DFT results

When Sn4AuPb11Te16 (Cm) (non-spin-polarized) is calculated with HSEsol, the mean atomic volume is 32.7 Å3/atom.
When SnPbSe2 (R-3m) is calculated with r²SCAN+rVV10, the magnetic moment per atom is 0.00 μB per atom.
When ordered InAs0.75P0.25 (P-43m) is calculated with r²SCAN, the bulk modulus K is 60 GPa.
When IrLa3O7 (Cmcm) is calculated with r²SCAN, the magnetic moment per atom is 0.00 μB per atom.